| formula | space group | functional | calculated band gap [eV] |
|---|---|---|---|
| CuFeAlO4 | C2221 | HSE06 hybrid DFT | 3.28 |
| VFe4Ga | Cmmm | HSE06 hybrid DFT | 0.00 |
| monoclinic HgPuS4Tl2 | P2/m | HSE06 hybrid DFT | 0.77 |
| tetragonal BNi4P | P4/mmm | HSE06 hybrid DFT | 0.00 |
| tetragonal K4S4V | P42/nmc | HSE06 hybrid DFT | 2.03 |
| triclinic C4H12Cu3Mo2N2O10 | P-1 | HSE06 hybrid DFT | 3.50 |
| orthorhombic AgAlLaZn2 | Imm2 | r2SCAN meta-GGA | 0.00 |
| Li2CaGeBr6 | C2/c | r2SCAN+rVV10 | 3.89 |
| orthorhombic Cs2InP2Rb | Ibam | r2SCAN+rVV10 | 1.16 |
| monoclinic AsAuF7 | P21/c | HSE06 hybrid DFT | 2.88 |
| monoclinic CrF6Tc | C2/m | HSE06 hybrid DFT | 1.65 |
| triclinic Ba2O18Pt7 | P-1 | HSE06 hybrid DFT | 0.68 |